With PBEsol + non-self-consistent spin-orbit coupling on rescaled r2SCAN geometries, we obtain for a freestanding 2.95-nm-thick (001)-oriented thin film of AsNb (I4₁md) (20-atomic-layer slab, asymmetric termination, ordered O adsorption on the Nb-terminated top side at a coverage of 8.3 × 10¹⁴ atoms/cm²) a Fermi-level DOS normalized per conductor atom of 0.187 states/(eV atom).
With DFT (PBEsol), we obtain for a random distribution of Ag on the Ni sublattice of NiSi (Pnma) (c = 3.1/100 per lattice site, or 6% relative to Ni sites only) a N(EF) of 0.29 states/(eV atom).
Calculations on a random distribution of Sb on the Si sublattice of CoSi₂ (Fm-3m) (c = 2.9/100 per lattice site, or 4% relative to Si sites only) with LDA on PBEsol geometries yield a N(EF) of 0.31 states/(eV atom).
Calculations on a random distribution of Ag on the Al sublattice of Al₃Sc (Pm-3m) (c = 5.8/100 per lattice site, or 8% relative to Al sites only) with DFT (PBEsol) yield a N(EF) of 0.33 states/(eV atom).
With LDA on PBEsol geometries, we obtain for randomly placed Cu atoms on Ta sites in Ta (Im-3m) (6.0 per 100 lattice sites) a N(EF) of 1.1 states/(eV atom).
Calculations on structurally amorphous Ni₄₅Al₃₀C₂₅ (quenched from the melt) with r2SCAN on PBEsol geometries (remark: some light atoms bonded to each other; not fully relaxed; a learned potential made the glass) yield a DOS at the Fermi level of 0.33 states/(eV atom).
Calculations on a suspended 1.01 nm diameter [110]-oriented nanowire of AlSc (Pm-3m) (wire stoichiometry Al₁₀Sc₁₀, 20 atoms in the 1D unit cell) with RPBE on rescaled r2SCAN geometries yield a N(EF) of 0.535 states/(eV atom).
With RPBE on rescaled r2SCAN geometries, we obtain for a freestanding 2.98-nm-thick (001)-oriented thin film of Si₂Ti (Fddd) (cell axes a, b, c in order of increasing length, atomic layers: 14, adsorbate: ordered atomic H on the top side, areal density: 5.1 atoms/nm²) a Fermi-level DOS normalized per conductor atom of 0.440 states/(eV atom).
With PBEsol on rescaled r2SCAN geometries, we obtain for a freestanding 3.1-nm-thick (0001)-oriented thin film of Al₃Ir (P6₃/mmc) (24 atomic planes, both surfaces truncated at the Al plane 1.32 Å above the next Al/Ir plane) a N(EF) of 0.265 states/(eV atom).
With DFT (PBEsol), we obtain for randomly placed Ni atoms on Si sites in Ni2Si (Pnma) (6.2 per 100 lattice sites, or 19% of the Si sites, begun with parallel moments) a N(EF) of 0.61 states/(eV atom).
Calculations on randomly placed Sb atoms on Al sites in Al (Fm-3m) (2.9 per 100 lattice sites) with r2SCAN on PBEsol geometries yield a N(EF) of 0.39 states/(eV atom).
With r2SCAN on rescaled PBEsol geometries, we obtain for a freestanding 1.2-nm-thick (111)-oriented thin film of Ni (Fm-3m) (thickness of 6 atomic planes) a N(EF) of 1.02 states/(eV atom).